First-principles data

Formula	Case	Functional	Remark	Gibbs free energy increase at 25 °C between the two points that define the ωB97M-V barrier [kJ mol⁻¹]
hydrolysis of Si(OH)2F–OSi(OH)3 (a cluster mimicking SiO2) at the Si–O bond promoted by HF(aq)	3 further explicit waters, etchant at 1 mol/L, associative path	B3LYP-D4/C-PCM	this method missed its lab check	56.0
the aqueous cleavage of the Mo-O bond of MoO2(OH)-OMoO2OH (a cluster model of MoO3) by HF2⁻	4 further explicit waters, etchant at 1 mol/L, a path on which the metal first binds the new group	B3LYP-D4/C-PCM	this method missed its lab check; the metal has fewer neighbors than in many solids, so may react far more easily than its film; the metal may hold too few waters; ωB97M-V's barriers on metals are below measured ones; forms with a further bridge, which can be much lower, were left out	28.9
aqueous-phase Si–N bond breaking by H3PO4 in silicon nitride modeled by the SiF3-NHSiH3 cluster	1 further explicit water, etchant at 1 mol/L, associative path	B3LYP-D4/C-PCM	this method missed its lab check; ωB97M-V's Si-N barriers are far below those from measured etch rates	55.1
OH⁻-mediated Si–Ge bond breaking with N(CH3)4⁺ participation in the SiGe model compound Si(GeH3)2(OH)-GeH3 in water	3 further explicit waters, etchant at 1 mol/L, its parts already together, associative path	B3LYP-D4/C-PCM	this method missed its lab check; ωB97M-V's barriers for Ge and SiGe are far above those from measured etch rates	65.0
splitting of the silicon model compound Si(OH)3-SiH(SiH3)2 at the Si-Si bond by HF in water	3 further explicit waters, etchant at 1 mol/L, associative path	B3LYP-D4/C-PCM	this method missed its lab check	82.9
oxidation of Ge(SiH3)2(OH)-SiH3 (cluster model of SiGe) at the Ge-Si bond by CH₃CO₃H in the presence of HF in water	3 further explicit waters, etchant at 1 mol/L, its parts already together, one-step oxidation	B3LYP-D4/C-PCM	this method missed its lab check; ωB97M-V's barriers for Ge and SiGe are far above those from measured etch rates	56.5
F⁻-mediated splitting of GaCl2(H2O)-OGa(OH)2(H2O) (Ga2O3 model cluster) at its Ga–O bond under aqueous conditions	3 further explicit waters, etchant at 1 mol/L, a path on which the metal first binds the new group	B3LYP-D4/C-PCM	this method missed its lab check; the metal has fewer neighbors than in many solids, so may react far more easily than its film; the metal may hold too few waters; ωB97M-V's barriers on metals are below measured ones; forms with a further bridge, which can be much lower, were left out	32.7
reaction of the OH⁻ anion with Ge(SiH3)(OH)2–SiH3 (model compound for SiGe) that cleaves the Ge–Si linkage in water	no further explicit waters, etchant at 1 mol/L, associative path	B3LYP-D4/C-PCM	this method missed its lab check; with so few waters the barrier may be far off; ωB97M-V's barriers for Ge and SiGe are far above those from measured etch rates	65.9
Ti-O bond-breaking step in wet etching of TiO2 (modeled by the Ti(OH)3-OTi(OH)3 cluster) by liquid water	1 further explicit water, in pure water, hydrolysis	B3LYP-D4/C-PCM	this method missed its lab check; the metal has fewer neighbors than in many solids, so may react far more easily than its film; the metal may hold too few waters; ωB97M-V's barriers on metals are below measured ones; forms with a further bridge, which can be much lower, were left out	51.4
the aqueous cleavage of the Si-O bond of SiH2(SiH3)-OH (a cluster model of silicon) by water	3 further explicit waters, in pure water, associative path	B3LYP-D4/C-PCM	this method missed its lab check	101.4
the aqueous cleavage of the Ge-Ge bond of GeH2(OH)-GeH3 (a cluster model of germanium) by F⁻ with NH4⁺	3 further explicit waters, etchant at 1 mol/L, its parts already together, associative path	B3LYP-D4/C-PCM	this method missed its lab check; ωB97M-V's barriers for Ge and SiGe are far above those from measured etch rates	130.4
aqueous oxidation of the Si-Si bond of Si(AsH2)(SiH3)(OH)-SiH3 (a cluster model of silicon with arsenic) by H2O2	3 further explicit waters, etchant at 1 mol/L, multistep oxidation	B3LYP-D4/C-PCM	this method missed its lab check	84.5
acidic Al–N hydrolysis (cluster: AlF2(H2O)-NHAl(OH)2(H2O), model for: AlN, etchant: aq. H3O⁺)	3 further explicit waters, etchant at 1 mol/L, hydrolysis	B3LYP-D4/C-PCM	this method missed its lab check; the metal has fewer neighbors than in many solids, so may react far more easily than its film; the metal may hold too few waters; ωB97M-V's barriers on metals are below measured ones; forms with a further bridge, which can be much lower, were left out	52.0
Ge-Si bond oxidation by H2O2(aq) (SiGe under native oxide, cluster model Ge(OSiH3)2(SiH3)-SiH3)	3 further explicit waters, etchant at 1 mol/L, multistep oxidation	B3LYP-D4/C-PCM	this method missed its lab check; ωB97M-V's barriers for Ge and SiGe are far above those from measured etch rates	79.1
Si–N bond cleavage by aqueous NH2O⁻ in the silicon nitride cluster model SiF3-N(SiH3)2	3 further explicit waters, etchant at 1 mol/L, associative path	B3LYP-D4/C-PCM	this method missed its lab check; ωB97M-V's Si-N barriers are far below those from measured etch rates	49.9
Si–N bond cleavage by aqueous NH2O⁻ in the silicon nitride cluster model Si(NHSiH3)3-NH2	3 further explicit waters, etchant at 1 mol/L, associative path	B3LYP-D4/C-PCM	this method missed its lab check; a lower path may exist; ωB97M-V's Si-N barriers are far below those from measured etch rates	90.9
cleavage of B-O in BF2-OSi(OH)3 (cluster model for borosilicate glass) by 2 × HF, in water	3 further explicit waters, etchant at 1 mol/L, its parts already together, associative path	B3LYP-D4/C-PCM	this method missed its lab check; rough, as its top isn't a saddle	90.0
aqueous cleavage of the Si-O bond of Si-OH at a corner of the cage Si4O6, whose other corners bear H (a cluster model of SiO2) by acid hydrolysis with H3O⁺	3 further explicit waters, etchant at 1 mol/L, associative path	B3LYP-D4/C-PCM	this method missed its lab check; probably too high, as the hydronium must stay beside the bond	69.7
Si–Si bond oxidation by H2O2 in the presence of HF in water (SiH2F-SiH3 cluster model of Si)	3 further explicit waters, etchant at 1 mol/L, its parts already together, one-step oxidation	B3LYP-D4/C-PCM	this method missed its lab check	67.7